Calculations on RbVO$_{2}$(IO$_{3}$)$_{2}$ (P-1) (temperature: 300 K) with r2SCAN yield a cubic anharmonicity of the forces at classical thermal amplitudes as a percentage of the harmonic term of 16, a four-phonon scattering as a percentage of all scattering of heat-carrying phonons of 12 and a coherences' conductivity κ$_{C}$ as a percentage of total lattice thermal conductivity of 30. With r2SCAN+U and HSE06, we obtain for LiFeSiO4 (Pc) (remark: signs depend on the cell's orientation) a piezoelectric matrix element d$_{11}$ (strain-charge form) of -8.4 pC/N, a piezoelectric matrix element d$_{12}$ (strain-charge form) of 4.1 pC/N, a piezoelectric matrix element d$_{13}$ (strain-charge form) of 1.5 pC/N, a piezoelectric matrix element d$_{15}$ (strain-charge form) of 1.2 pC/N, a piezoelectric matrix element d$_{24}$ (strain-charge form) of -2.2 pC/N and a piezoelectric matrix element d$_{26}$ (strain-charge form) of 9.4 pC/N. Calculations on C$_{16}$H$_{6}$O$_{8}$Pb$_{2}$ (C2/m) with r2SCAN and r2SCAN+rVV10 yield a static dielectric constant of 8. Calculations on Al3BC (P63/mmc) with HSE06+SOC yield an intrinsic S at T = 600 K (DOS scattering model) of -637 uV/K and an intrinsic S at T = 900 K (DOS scattering model) of -428 uV/K. With r2SCAN, we obtain for double perovskite Sr$_{2}$CaTeO$_{6}$ (temperature: 600 K) a phonon frequency below which 50% of the heat is carried for a grain size of 100 nm of 62 cm^-1 and a phonon frequency below which 90% of the heat is carried for a grain size of 100 nm of 247 cm^-1. Calculations on InTeBr (P2$_{1}$/c) with r2SCAN+SOC yield an intrinsic S at T = 900 K (DOS scattering model) of 48 uV/K. Calculations on LiClO4·H2O (C2/c) with r2SCAN yield a high-frequency dielectric constant of 2.27, an ε$_{ionic}$ of 3.65, an optical index n of 1.51, a birefringence of 0.030, a below-bandgap Fresnel reflectance of 0.041 and a high-frequency polarizability α$_{∞}$ of 6.44 Å³ per formula unit. Calculations on NaMg$_{4}$(AsO$_{4}$)$_{3}$ (I-42d) with r2SCAN yield a C$_{11}$ of 222 GPa, a C$_{12}$ of 85.4 GPa, a C$_{13}$ of 85.0 GPa, a C$_{33}$ of 158 GPa, a C$_{44}$ of 73.7 GPa and a C$_{66}$ of 69.9 GPa.